Calculated properties

Calculations on B$_4$CaHgO$_8$ (space group P$\bar{1}$) with HSE06, of the electrons alone, at long wavelengths yield a birefringence of 0.229 and a refractive index of 1.651.
With r2SCAN, we obtain for H$_2$Li$_2$Ni (space group I4/mmm) a volume of 8.4 Å³/atom.